Calculated properties

Si-doped m-Hf₀.₂₅Zr₀.₇₅O₂ (P21/c), 6.25 cat% Si, fully relaxed, single Zr₂₃Hf₇Si₂O₆₄ SQS | LDA (remark: not checked against measurements) | one third of the trace of the optical dielectric tensor 5.09
monoclinic (P21/c) ZrO2 with Si on 3.12% of the cation sites and Ti on 3.12% of the cation sites, stress-free, one quasi-random Zr30SiTiO64 cell | HSE06 (remark: not checked against measurements) | one third of the trace of the optical dielectric tensor 4.49
Ge-doped t-Hf₀.₇₅Zr₀.₂₅O₂ (P42/nmc, 6.25% Ge on cation sites), fully relaxed, single Hf₂₃Zr₇Ge₂O₆₄ SQS | r2SCAN (remark: not checked against measurements; the tetragonal cell is distorted, and is tetragonal only on average; the cell is held, and may deform if free) | one third of the trace of the optical dielectric tensor 4.75
ZrO₂ in the monoclinic P21/c phase, Al substituting on 6.25% of cation sites and H on 3.12% of anion sites, fully relaxed, single Zr₃₀Al₂O₆₂H₂ SQS | PBEsol (remark: not checked against measurements) | one third of the trace of the optical dielectric tensor 5.23
tetragonal (P42/nmc) ZrO2 with Se on 3.12% of the anion sites, stress-free, Zr32O62Se2 cell | r2SCAN (remark: not checked against measurements; the tetragonal cell is distorted, and is tetragonal only on average; the cell is held, and may deform if free) | one third of the trace of the optical dielectric tensor 5.24
Al/Mo co-doped tetragonal HfO₂ (P42/nmc) with 6.25% Al and 3.12% Mo on the cation sites, fully relaxed, single Hf₂₉Al₂MoO₆₄ SQS | r2SCAN (remark: not checked against measurements; the tetragonal cell is distorted, and is tetragonal only on average) | one third of the trace of the optical dielectric tensor 4.64
monoclinic P21/c HfO₂ with 12.5% cation-site Ho doping and 3.12% of O sites vacant for charge compensation, fully relaxed, single Hf₂₈Ho₄O₆₂ SQS | r2SCAN (remark: not checked against measurements) | one third of the trace of the optical dielectric tensor 4.44
beryllium-doped tetragonal HfO₂ (space group P42/nmc) with Be on 3.12% of its cation sites and compensating vacancies on 1.56% of its O sites, Hf₃₁BeO₆₃ SQS supercell, one configuration, matched to the polar phase's (111) plane at -2% biaxial strain, own lowest-energy orientation | r2SCAN (remark: not checked against measurements; the tetragonal cell is distorted, and is tetragonal only on average) | one third of the trace of the optical dielectric tensor 4.65
La,V-codoped polar orthorhombic HfO₂ (Pca2₁) with 9.38% La and 9.38% V on the cation sites, fully relaxed, single Hf₂₆La₃V₃O₆₄ SQS | r2SCAN+rVV10 (remark: not checked against measurements; the polar phase is strongly distorted) | one third of the trace of the optical dielectric tensor 4.93
Hf₀.₅Zr₀.₅O₂ in the monoclinic P21/c phase, La substituting on 12.5% of cation sites and F on 6.25% of anion sites, fully relaxed, single Hf₁₄Zr₁₄La₄O₆₀F₄ SQS | PBEsol (remark: not checked against measurements) | one third of the trace of the optical dielectric tensor 4.92
tetragonal (P42/nmc) Hf0.5Zr0.5O2 with Tm on 6.25% of the cation sites and compensating vacancies on 1.56% of the O sites, stress-free, one quasi-random Hf15Zr15Tm2O63 cell | LDA (remark: not checked against measurements) | one third of the trace of the optical dielectric tensor 5.35
La–Gd co-doped polar o-phase Hf₀.₅Zr₀.₅O₂ (Pca2_1) with La on 6.25% and Gd on 6.25% of cation sites, compensated by vacancies on 3.12% of O sites, fully relaxed, single Hf₁₄Zr₁₄La₂Gd₂O₆₂ SQS | LDA (remark: not checked against measurements) | one third of the trace of the optical dielectric tensor 5.19
polar orthorhombic (Pca21) HfO2 with Y on 6.25% of the cation sites, Ce on 3.12% of the cation sites and compensating vacancies on 1.56% of the O sites, stress-free, one quasi-random Hf29Y2CeO63 cell | LDA (remark: not checked against measurements) | one third of the trace of the optical dielectric tensor 5.19
m-Hf₀.₅Zr₀.₅O₂ (space group P21/c) with substitutional Gd at 6.25% and Ge at 3.12% of cation sites plus charge-compensating vacancies at 1.56% of O sites, fully relaxed, single Zr₁₅Hf₁₄Gd₂GeO₆₃ SQS | r2SCAN (remark: not checked against measurements) | one third of the trace of the optical dielectric tensor 4.61
ZrO₂ in the monoclinic P21/c phase, La substituting on 6.25% of cation sites and Cl on 3.12% of anion sites, fully relaxed, single Zr₃₀La₂O₆₂Cl₂ SQS | r2SCAN+rVV10 (remark: not checked against measurements) | one third of the trace of the optical dielectric tensor 4.95
HfO₂:Sc,V (6.25 and 6.25 cat%, respectively) in the monoclinic P21/c phase, fully relaxed, single Hf₂₈Sc₂V₂O₆₄ SQS | r2SCAN (remark: not checked against measurements) | one third of the trace of the optical dielectric tensor 4.80
Si,Ti-codoped polar orthorhombic HfO₂ (Pca2₁) with 6.25% Si and 6.25% Ti on the cation sites, fully relaxed, single Hf₂₈Si₂Ti₂O₆₄ SQS | LDA (remark: not checked against measurements; the polar phase is strongly distorted) | one third of the trace of the optical dielectric tensor 5.17
Si-doped m-Hf₀.₂₅Zr₀.₇₅O₂ (P21/c), 3.12 cat% Si, fully relaxed, single Zr₂₄Hf₇SiO₆₄ SQS | r2SCAN (remark: not checked against measurements) | one third of the trace of the optical dielectric tensor 4.72
HfO₂:Ba,Ta (3.12 and 6.25 cat%, respectively) in the monoclinic P21/c phase, fully relaxed, single Hf₂₉Ta₂BaO₆₄ SQS | r2SCAN+rVV10 (remark: not checked against measurements) | one third of the trace of the optical dielectric tensor 4.66